At the HSE06 on r2SCAN geometries level, an In atom (bonded to 4 O and 1 H; to 5 O without the defect; 2.23 Å from the defect) at an O vacancy holding one H (charge -1; as H on metal; the missing O was bonded to 2 In and 1 Ga; nearest metals Ga at 1.8 Å, In at 2.2 Å, Zn at 2.7 Å, Ga at 3.0 Å and In at 3.2 Å) in low-density a-InGaZnO₄ (ρ = 4.75 g/cm³) (remark: such values missed their lab check, which had only other elements; a learned potential made the glass; it may ionize in a larger cell; metals trap two of the electrons, and in HSE06 such forms are almost never as stable as charge +1) shows a ¹¹⁵In quadrupolar coupling constant C_Q of 264 MHz.